Simulation summary

hexagonal Sr4Ta2O9 (strontium tantalum oxide) (#176), La substituting for Sr, site 2b at 0 0 0 | r²SCAN with HSE06 band edges | FWHM at 300 K of the luminescence from hole capture by a centre of charge 0: 0.71 eV